{"compound": "Ba2La2Cu13", "space_group": "R-3m", "method": "r2SCAN meta-GGA", "crystal density [g/cm³]": 6.14, "ΔE vs. competing phases [meV atom⁻¹]": 50, "atomization energy per atom [eV per atom]": 3.74, "N(EF) [per eV per atom]": 0.46}
{"compound": "Mg3Zn5Pt4O16", "space_group": "Cm", "method": "HSE06 hybrid DFT", "volume [Å³ per atom]": 11.1}
{"compound": "RbTaN2", "space_group": "Pna2_1", "method": "r2SCAN meta-GGA", "crystal density [g/cm³]": 6.18, "ΔE vs. competing phases [meV atom⁻¹]": -234, "atomization energy per atom [eV per atom]": 5.68}
{"compound": "EuYPd6", "space_group": "P4/mmm", "method": "r2SCAN meta-GGA", "formation energy [eV per atom]": -0.73}
{"compound": "RbPrSe4", "space_group": "P4/nbm", "method": "r2SCAN+rVV10", "remark": "with most of the surface rearranged", "elongation of the equilibrium morphology": 1, "flatness of the Wulff polyhedron": 1.28, "largest {hkl} Wulff area fraction [%]": 29, "average surface energy of the equilibrium crystal shape [J m⁻²]": 0.53, "formation energy of a 5 nm nanoparticle [eV per atom]": -1.257, "Wulff shape sphericity Ψ": 0.96}
{"compound": "HfMnRh2", "space_group": "Fm-3m", "system": "interstitial H", "method": "r2SCAN meta-GGA", "remark": "in a cell of 16 atoms", "binding energy Eb of one inserted H atom [eV]": -0.32, "volume change on inserting one H atom [Å³]": 3.5}
{"compound": "Ti2TaC2Sb2", "space_group": "R-3m", "method": "r2SCAN meta-GGA", "compression modulus [GPa]": 57}
{"compound": "La3BC2N", "space_group": "Cmcm", "system": "(001) face", "method": "DFT (PBEsol)", "surface formation energy [J m⁻²]": 1.04}
{"compound": "Tl2CdO2", "space_group": "R-3m", "system": "(0001) surface", "method": "r2SCAN meta-GGA", "valence band maximum below the vacuum level [eV]": 4.95}
{"compound": "Ba4CuNiTi2O12", "space_group": "Cm", "method": "r2SCAN meta-GGA", "crystal density [g/cm³]": 6.07, "ΔE vs. competing phases [meV atom⁻¹]": 32, "atomization energy per atom [eV per atom]": 5.58}
{"compound": "Rb4CaCl6", "space_group": "R-3c", "method": "r2SCAN+rVV10", "shear modulus G [GPa]": 11, "Young's modulus [GPa]": 27}
{"compound": "Co5Pt4", "space_group": "I4/mmm", "method": "r2SCAN meta-GGA", "shear modulus G [GPa]": 102, "Young's modulus [GPa]": 266}
{"compound": "Ruddlesden-Popper SrLa2Al2O7", "space_group": "I4/mmm", "method": "r2SCAN meta-GGA", "volume [Å³ per atom]": 12.1}
{"compound": "Pt9Al", "space_group": "P-1", "system": "(10-1) face", "method": "r2SCAN meta-GGA", "surface formation energy [J m⁻²]": 1.71}
{"compound": "Na12Nb4O15(O2)", "space_group": "Cm", "method": "HSE06 hybrid DFT", "magnetization M [μB per atom]": 0.00}
{"compound": "BiSbS3", "space_group": "Pnma", "method": "HSE06+D3", "volume [Å³ per atom]": 23.3}
{"compound": "Th5N6", "space_group": "Cmcm", "method": "r2SCAN meta-GGA", "formation energy [eV per atom]": -1.72}
{"compound": "Ni5SiO7", "space_group": "R3m", "method": "r2SCAN+U", "volume [Å³ per atom]": 9.4}
{"compound": "CsZr12Ge12Sb8Te4", "space_group": "Cmmm", "method": "r2SCAN+rVV10", "crystal density [g/cm³]": 6.88, "ΔE vs. competing phases [meV atom⁻¹]": -5, "atomization energy per atom [eV per atom]": 4.94, "N(EF) [per eV per atom]": 0.26}
{"compound": "WMo6Be6B8", "space_group": "P6_3/m", "method": "r2SCAN meta-GGA", "crystal density [g/cm³]": 7.76, "atomization energy per atom [eV per atom]": 5.81, "N(EF) [per eV per atom]": 0.27}
{"compound": "HgZn3Te4", "space_group": "P-43m", "method": "r2SCAN+rVV10", "average surface energy of the equilibrium crystal shape [J m⁻²]": 0.39, "flatness of the Wulff polyhedron": 1, "elongation of the equilibrium morphology": 1, "Wulff shape sphericity Ψ": 0.93, "formation energy of a 5 nm nanoparticle [eV per atom]": -0.338}
{"compound": "FeSi22O44(PO4)", "space_group": "P1", "method": "r2SCAN, with HSE06's ε∞", "static εr": 4.6}
{"compound": "Ti2PtAuBN", "space_group": "P-3m1", "method": "r2SCAN meta-GGA", "volume [Å³ per atom]": 12.2}
{"compound": "AgAuInGaO4", "space_group": "P2/m", "method": "the study of doping limits (r2SCAN, against HSE06's band edges)", "n-type doping limit below the CBM [eV]": 0.17}
{"compound": "Cr4ZrN5", "space_group": "R-3m", "method": "r2SCAN meta-GGA", "max. atomic moment [μ_B]": 2.40, "magnetic polarization J [T]": 0.00, "spin polarization ratio at the Fermi energy (absolute value) [%]": 0.00, "energy of the lowest non-ferromagnetic order relative to the ferromagnetic state [meV per magnetic atom]": -155}
{"compound": "Li3TaO4", "space_group": "Pmn21", "method": "r2SCAN meta-GGA", "crystal density [g/cm³]": 4.94, "ΔE vs. competing phases [meV atom⁻¹]": 42, "atomization energy per atom [eV per atom]": 5.67}
{"compound": "HfAu9", "space_group": "C2/m", "method": "r2SCAN meta-GGA", "shear modulus G [GPa]": 29, "Young's modulus [GPa]": 82}
{"compound": "Hf4SiN3", "space_group": "P6_3/mmc", "method": "r2SCAN meta-GGA", "compression modulus [GPa]": 224}
{"compound": "Zn7TlInGe7As16", "space_group": "P1", "method": "HSE06 hybrid DFT", "calculated energy gap [eV]": 0.71}
{"compound": "Ti3NbC4", "space_group": "Pm-3m", "method": "r2SCAN meta-GGA", "crystal density [g/cm³]": 5.66, "ΔE vs. competing phases [meV atom⁻¹]": 2, "atomization energy per atom [eV per atom]": 7.29, "N(EF) [per eV per atom]": 0.23}
{"compound": "Ba5Sb4Te3", "space_group": "P-3m1", "method": "DFT (PBEsol)", "shear modulus G [GPa]": 14, "Young's modulus [GPa]": 38}
{"compound": "Zr10C5As6", "space_group": "R-3m", "method": "r2SCAN meta-GGA", "volume [Å³ per atom]": 16.8}